Calculated properties

At the HSE level, C on Al's site next to a vacancy of Al in α-Al2O3 (R-3c) (charge -1, spin 1/2, about C1 symmetry, nucleus: Al with 6 O at 1.80 to 2.05 Å, 1.94 Å from the atom with the most spin) (remark: the isotropic part lacks core polarization) shows an isotropic ²⁷Al hyperfine coupling a of -19.7 MHz and an axial ²⁷Al hyperfine coupling b (A∥ = a + 2b) of 1.02 MHz.
At the PBEsol on HSE06 geometries level, a P_{Al} center in AlN (charge -3, spin 1/2, about C1 symmetry, nucleus: Al with 4 N at 1.85 to 1.90 Å, 5.64 Å from the atom with the most spin) (remark: this charge is never the stable one; rough, as it's sensitive to the k-mesh; the isotropic part lacks core polarization) shows an isotropic ²⁷Al hyperfine coupling a of 12.5 MHz and an axial ²⁷Al hyperfine coupling b (A∥ = a + 2b) of 0.34 MHz.